Formula; Space group; Case; Theory; Remark; Result
Al2NiCo2; No. 160; -; r2SCAN; without LO-TO splitting; highest phonon wavenumber at q = 0 (without LO–TO splitting) 378 1/cm
Co2YP2; No. 139; (100) plane strained biaxially by -1.6%; PBEsol; -; lowest zone-center optical phonon frequency (negative if imaginary) 181.8 1/cm